Simulation summary

We ran PBEsol on a Pt2Mo-type VNi₂(001) slab in Immm (7.5 Å slab) and found that its electronic DOS in a window of about ±0.2 eV centered on the Fermi energy is 1.427 states/eV per atom.
When a (001) slab of W₂Mo₃ intermetallic in C2/m (8.1 Å slab) is calculated with PBEsol, the electronic DOS in a window of about ±0.2 eV centered on the Fermi energy is 0.910 states/eV per atom.
We ran PBE on bcc Mo and found that its electronic DOS in a window of about ±0.2 eV centered on the Fermi energy is 0.627 states/eV per atom and its Fermi velocity averaged over the Fermi surface is 7.837 10⁵ m/s.
We ran vdW-DF-C09 on a (100) slab of magnesium manganese germanide (MgMnGe) in P4/nmm (9.7 Å slab) and found that its electronic DOS in a window of about ±0.2 eV centered on the Fermi energy is 0.771 states/eV per atom, its spin polarisation in the vicinity of the Fermi level is -15.75 % and its maximum local spin moment is 3.122 Bohr magnetons.
We ran LDA on a body-centered cubic K(110) slab (3.7 Å slab) and found that its electronic DOS in a window of about ±0.2 eV centered on the Fermi energy is 0.740 states/eV per atom.
When a (100) slab of barium palladium oxide (Ba₂PdO₃) in Immm (7.7 Å slab) is calculated with PBEsol, the electronic DOS in a window of about ±0.2 eV centered on the Fermi energy is 0.206 states/eV per atom.
We ran r²SCAN on a (100) slab of platinum palladium germanide (PtPdGe₂) in Pmn2₁ (7.3 Å slab) and found that its electronic DOS in a window of about ±0.2 eV centered on the Fermi energy is 0.413 states/eV per atom.
When a (010) slab of niobium antimonide (NbSb₂) in C2/m (7.2 Å slab) is calculated with PBEsol, the electronic DOS in a window of about ±0.2 eV centered on the Fermi energy is 0.626 states/eV per atom.
When a (100) slab of cobalt hafnium silicide (Co₂HfSi₂) in I4/mmm (7.4 Å slab) is calculated with PBE, the electronic DOS in a window of about ±0.2 eV centered on the Fermi energy is 0.951 states/eV per atom.
We ran PBEsol on a Nb₂SC MAX phase(112̄0) slab in P6₃/mmc (6.5 Å slab) and found that its electronic DOS in a window of about ±0.2 eV centered on the Fermi energy is 0.802 states/eV per atom.
We ran r²SCAN on the (100) surface of LaNiBN in P4/nmm (7.5 Å film) and found that its electronic DOS in a window of about ±0.2 eV centered on the Fermi energy is 0.493 states/eV per atom.
We ran PBEsol on a NiZnAs₂Te₂(100) slab in Pmn2₁ (8.7 Å slab) and found that its electronic DOS in a window of about ±0.2 eV centered on the Fermi energy is 0.254 states/eV per atom.
We ran LDA on a two-dimensional structure of orthorhombic As (layer count 3) and found that its electronic DOS in a window of about ±0.2 eV centered on the Fermi energy is 0.058 states/eV per atom.
We ran r²SCAN on a two-dimensional structure of titanium tin selenide (TiSnSe₄) in P2/m (1-layer-thick film) and found that its electronic DOS in a window of about ±0.2 eV centered on the Fermi energy is 0.184 states/eV per atom.
We ran PBE on zirconium nickel phosphide (Zr₂NiP) in P2₁/m and found that its electronic DOS in a window of about ±0.2 eV centered on the Fermi energy is 0.744 states/eV per atom.
When Si₃CGe₂ in P3m1 is calculated with LDA, the electronic DOS in a window of about ±0.2 eV centered on the Fermi energy is 0.140 states/eV per atom.